Simulation summary

Rh2O3 (rhodium sesquioxide) (#60), sulfur substituting for oxygen (SO), 8d site (0.15, 0.11, 0.39), growth conditions most favorable to the defect by r2SCAN with HSE06 band edges => defect formation energy E^f for a mid-gap Fermi level 1.13 eV
4H-NbSe2 (P-6m2), (0001) surface, ending in Se over Nb, Se, Se, Nb, Se and Se by r2SCAN+rVV10 => mean surface energy γ 0.19 J/m², cleavage energy per unit area 23.9 meV/Å², azimuthally averaged mean surface stress (tensile > 0) 0.1 N/m
Ba4Nb2TeO12 (R3m), Nb vacancy, site 3a at 0 0 0.29 by DD-RSH-CAM (remark: further charges may be stable) => (+/0) defect level above the top of the valence band 1.54 eV, (+/0) defect level below the bottom of the conduction band 4.12 eV, (0/2-) defect level above the top of the valence band 2.32 eV, (0/2-) defect level below the bottom of the conduction band 3.34 eV, (2-/5-) defect level above the top of the valence band 2.60 eV, (2-/5-) defect level below the bottom of the conduction band 3.06 eV
Cu3Ga3SiSe8 (#81), phosphorus substituting for silicon (PSi) by r2SCAN with HSE06 band edges => ZPL (h⁺ capture at q = 0) 1.14 eV, structural relaxation energy after a defect of charge 0 captures a hole 0.42 eV, avg. phonon energy (h⁺ capture at q = 0) 16 meV, lower bound on the Huang–Rhys factor S for hole capture in charge state 0 26.3, classical hole capture barrier (q = 0) 0.30 eV, luminescence peak if a centre of charge 0 captures a hole radiatively 0.72 eV